Calculations on ordered TiGe$_{0.5}$Si$_{1.5}$ in C2 with r²SCAN yield a total magnetic moment per atom of 0.0 μB per atom.